Calculated properties

r²SCAN+rVV10//rev-vdW-DF2 predicts that the reaction Ni(iPr-dad)2(g) + 24 N2O(g) → Ni(s) + 12 CO2(g) + 4 HCN(g) + 14 H2(g) + 24 N2(g) (iPr-dad: 1,4-diisopropyl-1,4-diazabutadiene) (remark: this method missed its lab check, putting depositions too far uphill) has a ΔEel for the reaction of -45.18 eV, a Gibbs free energy of reaction at 200 °C and 1 bar partial pressure of each gas of -68.85 eV, a Gibbs free energy of reaction at 300 °C and 1 bar partial pressure of each gas of -72.92 eV and a Gibbs free energy of reaction at 400 °C and 1 bar partial pressure of each gas of -77.07 eV.
harmonic transition-state theory on rev-vdW-DF2 predicts that the reaction Mo((CH3)3CN)2Cl2* → Mo((CH3)3CN)Cl2* + (CH3)3CN* on Mo(110) precovered with 9.1 CO per nm² (1.75 nm² cell) (remark: this method missed its lab check on clean surfaces' barriers; the surface itself rearranges; the layer rearranges into a higher form than its reference, and a lower one may exist; it may split as it lands; a ligand has nearly left the adsorbed molecule; the barrier may be far too high, as the path may not begin at the reactant's lowest pose; only an estimate, as no saddle converged; may be too fast, as any rise to the separated fragments isn't counted) has a log10 of the forward rate constant in s⁻¹ at 200 °C of -2.1, a log10 of the forward rate constant in s⁻¹ at 300 °C of 0.8 and a log10 of the forward rate constant in s⁻¹ at 400 °C of 2.8.
r2SCAN gives Sc interface diffusion at the Ru(0001) ∥ TiN(111) CSL interface (Ti termination) (matched at 16:13 surface cells, rotated by 13.9°, TiN strained by 0.3% and 0.3%) (remark: this method missed its lab check; an idealized interface) a solute segregation energy from the preferred site in bulk ruthenium (negative for binding) of -0.35 eV.
r²SCAN+rVV10 gives the etch step (*CH2)Si(CH3)3 + HF(g) + NH3(g) → *CH3 + NH3(g) + SiF(CH3)3(g) (HF breaking the last Si-C back bond, with NH3 as the proton's relay) on α-cristobalite SiO2(101) slab terminated by 4.9 single Si–OH groups per nm² of surface (1.63 nm² cell) (remark: the saddle covers only part of the step) a change in zero-point energy from the adsorbed reactant to the transition state of -0.07 eV and a ΔZPE (separated reactants → TS) of 0.09 eV.
r2SCAN predicts that Ag_Ta substitutional defect in amorphous Ni50Ta50 (mean over sites) (remark: this method missed its lab check; a learned potential made the glass; only 2 sites gave a value; sites were chosen for an easy hop of the host's atom) has a ΔQ relative to Ta self-diffusion (ΔEm − Eb, vacancy mechanism, Eb > 0 for attraction) of -0.16 eV.
DD-RSH-CAM predicts that Mn on Zr's site in HfZrO4 (space group Cmmm) (remark: this method missed its lab check on levels) has a free-to-bound emission linewidth at 300 K (electron capture in charge state -1) of 0.89 eV.
DD-RSH-CAM predicts that P on Ga's site in luzonite Ga3AlAs4 (space group P-43m) (an ordered alloy) has an ε(2+/+) − Ev of 0.77 eV, an Ec − ε(2+/+) of 1.12 eV, an ε(+/0) − Ev of 1.10 eV, an Ec − ε(+/0) of 0.79 eV, an ε(0/−) − Ev of 1.64 eV and an Ec − ε(0/−) of 0.26 eV.
HSE06 (partly with r²SCAN force constants) + T-matrix and Boltzmann transport gives substitutional Cd on the C site in 4H-carborundum (space group P63mc, No. 186) (4H polytype, hexagonal (h) C site, neutral, 2 unpaired electrons, averaged over directions) (remark: the same calculation in r2SCAN missed its lab check; leaves out scattering by the defect's spin or reorientation; rough, as it's largely extrapolated to long waves; from a small supercell, whose images affect the defect strongly) a lattice thermal conductivity at 300 K for a defect concentration of 1 × 10²¹ cm⁻³ of 37.0 W/(m K).
HSE06 on r²SCAN geometries gives an O atom (bonded to 3 In and 1 Ga; 3.49 Å from the defect) at interstitial H (charge -1; as H on metal; nearest metals In at 1.8 Å, In at 1.8 Å, Ga at 3.0 Å, Ga at 3.1 Å and In at 3.3 Å) in In-Ga-O in the amorphous phase (In:Ga at. ratio 2:1) (remark: such values missed their lab check; a learned potential made the glass; usually not the lowest form at this charge) a ¹⁷O NMR quadrupolar coupling parameter C_Q of 2.51 MHz.
rev-vdW-DF2 predicts that the reaction RuCp2* → Ru(Cp)* + (Cp)* on Ru(10-15) precovered with 11.8 H per nm² (1.69 nm² cell) (remark: this method missed its lab check on clean surfaces' barriers; it binds differently on the clean surface) has a change in transition-state energy from the clean surface, with both energies relative to the gas of 1.19 eV.
rev-vdW-DF2 predicts that Ti(CH3)Cl3 + Si → Ti(CH3)Cl2 + SiCl (all species adsorbed on Si/Ti-terminated Ti5Si3(0001)) (remark: this method missed its lab check; the program warned about an electronic state; the barrier may be too low, as DFT didn't follow the whole path) has an activation energy relative to the separately adsorbed reactants of 0.81 eV.
r2SCAN gives an O atom (bonded to 2 In, 1 Ga and 1 Zn; 3.65 Å from the defect) at an O vacancy with one H 2.3 Å away (charge -1; as H on metal; the missing O was bonded to 1 In and 2 Ga; the metals nearest to the vacant site are Ga at 1.5 Å, Zn at 1.6 Å, Zn at 2.3 Å, Ga at 2.5 Å and Ga at 3.0 Å) in amorphous InGaZnO4 (remark: not checked against measurements; a learned potential made the glass; metals trap two of the electrons, and in HSE06 such forms are almost never as stable as charge +1; without the cell's charged background, about 0.2 eV higher per unit of positive charge; with the core hole its sign may differ) an initial-state chemical shift of the O 1s binding energy from its mean in the defect-free film of 0.06 eV and a defect-induced initial-state shift in the O 1s binding energy of the same atom of 0.10 eV.
r2SCAN predicts that a Ga atom (bonded to 4 O; to 5 O without the defect; 2.36 Å from the defect) at an O vacancy (charge +2; the missing O was bonded to 3 Ga; nearest metals Ga at 2.4 Å, Ga at 2.7 Å, Ga at 2.8 Å, Ga at 3.0 Å and Ga at 3.0 Å) in amorphous Ga2O3 (remark: not checked against measurements; a learned potential made the glass; without the cell's charged background, about 0.2 eV higher per unit of positive charge; with the core hole its sign may differ) has an initial-state chemical shift of the Ga 1s binding energy from its mean in the defect-free film of 0.01 eV and a defect-induced initial-state shift in the Ga 1s binding energy of the same atom of 0.12 eV.
PBE0-D3(BJ)/SMD//B3LYP-D4 gives the aqueous cleavage of the Ge-O bond of Ge(OH)F2-OSiH3 (a cluster model of SiGe's oxide) by F⁻ (3 further explicit waters, etchant at 1 mol/L, associative path) (remark: this method missed its lab check; the change with temperature is unreliable) a decadic logarithm of the Eyring–Polanyi rate per bond in s⁻¹ at 80 °C with etchant at 1 mol dm⁻³ of 6.9.
HSE06 on r²SCAN geometries predicts that GaAlAs2 (space group P-4m2) with 12.5% of the Ga atoms replaced by Cd (1.4×10²¹ cm⁻³) (ordered alloy, periodic array of neutral dopants, at the undoped r2SCAN lattice, no spin-orbit coupling) (remark: not checked against measurements) has a doping-induced valence band edge shift (aligned at the host cores) of 0.177 eV, a VBM spectral weight of 91 %, a proportion of the VBM wavefunction residing on Cd of 4.7 %, a CBM energy of the doped crystal relative to the pristine CBM, after alignment at the host cores of 0.187 eV, a Bloch character retained by the conduction band edge of 91 % and a Cd-projected weight of the conduction-band edge of 2.8 %.
RPBE//rev-vdW-DF2 predicts that the reaction cyclo[CCCH2CH2CCCHCH]* + O* → cyclo[CCCH2CHCCCHCH]* + OH* on Ir(100) (remark: not checked against measurements) has a ΔrE for separately adsorbed species of -0.03 eV.
r²SCAN with semicore states gives a Ga atom (bonded to 4 O at 1.82 to 1.94 Å) in a-In–Ga–Zn–O with cation ratio In:Ga:Zn = 1:4:1 (defect-free, quenched sample 8) (remark: such values missed their lab check; a learned potential made the glass) a NQCC C_Q for Ga-71 of 23.0 MHz.
r²SCAN-D4/SMD//B3LYP-D4 gives the Si–H bond of SiH(GeH3)2–H, a SiGe cluster model, cleaved by water with NH3 assisting, in water (3 further explicit waters, etchant at 1 mol/L, associative path) (remark: this method missed its lab check; rough, as its top isn't a saddle) an overall free-energy barrier ΔG‡ (25 °C, largest climb from the reactants or any earlier minimum) of 93.4 kJ/mol and a decadic logarithm of the Eyring–Polanyi rate per bond in s⁻¹ at 25 °C with etchant at 1 mol dm⁻³ of -3.6.
binary-encounter-Bethe (BEB) theory on G0W0 levels//ωB97X-D3(BJ) predicts that gaseous CoFCl2 (name: dichlorofluorocobalt) (remark: not checked against measurements) has a Maxwellian-averaged ionization rate coefficient at an electron temperature of 2 eV of 1.1e-16 m³/s, a Maxwellian-averaged ionization rate coefficient at an electron temperature of 3 eV of 1.3e-15 m³/s, a Maxwellian-averaged ionization rate coefficient at an electron temperature of 5 eV of 1e-14 m³/s and a Maxwellian-averaged ionization rate coefficient at an electron temperature of 10 eV of 6.1e-14 m³/s.
r²SCAN+rVV10 gives an N atom (in C4H14N2OZr; bonded to 2 C and Zr; accepting an H bond from O) of the adsorbed product of the step O-Zr(NMe2)3* + H2O → O-Zr(NMe2)2(OH)* + HNMe2 (earlier: Zr(NMe2)4 binds at O-H and loses NMe2 as HNMe2) on a-Ta2O5 with OH coverage of 4.7 nm⁻² (coverage 0.79 per nm²) (remark: one small patch, and a learned potential made the glass; the surface is metastable, as it has a lower form; one NMe2 had taken a further hydrogen beforehand, which the equation doesn't show; the product may have lower forms) a d(N–C) of 1.46 Å, a d(N–Zr) of 2.06 Å, a H···acceptor distance of the hydrogen bond accepted from O of 1.96 Å and a height h above the top non-H atom of the adsorbate-free slab of 1.4 Å.
PBEsol on r²SCAN+rVV10 geometries gives a wurtzite-phase Al0.86B0.14N (0001) layer between two grounded N-terminated WN (0001) contacts (8 cation planes thick, ordered alloy with zigzag chains of the rarer cation, NiAs-type WN strained to fit the film, abrupt single-domain model) (remark: not checked against measurements; the electrode is strained by up to 5.5%; an electrode reconstructed) an electric field in the film perpendicular to the interfaces (positive in the polarisation direction) of 2.6 MV/cm.
HSE06//r²SCAN+rVV10 predicts that the reaction O(surface) + 2 HF(g) → 2 F(surface) + H2O(g) on initially clean TiO2-ended tetragonal SrTiO3(001) slab in which 7.4 O nm⁻² have each been replaced by 2 F (1.21 nm² cell) (remark: not checked against measurements; a rebuilt layer, which a real surface needn't reach; the slab may be too thin) has a mean differential reaction energy over the range from zero to this coverage of -2.11 eV and a mean energy change of the reaction on going from 5.0 nm⁻² to this coverage of -1.74 eV.
r²SCAN ΔSCF on r²SCAN+rVV10 geometries predicts that a C atom (bonded to 3 F and C; one of 2 alike) of intact adsorbed hexafluoroacetylacetone (enol) on hexagonal La2O3(0001) hydroxylated to 10.0 OH groups/nm² (coverage 0.83 per nm²) (remark: not checked against measurements; one of several forms of this termination; the surface is metastable, as it has a lower form; a bond of the surface opens) has an initial-state part of the C 1s shift (relative to C bonded to 3 F and C in gaseous Hhfac, a mean over 2 such atoms) of -2.05 eV.
PBEsol on r²SCAN geometries gives Re at an interstitial site in TiTaN2 (space group I41/amd, No. 141) (an ordered alloy) (remark: not checked against measurements) an E_sol(Re) vs. bulk Re of 9.51 eV.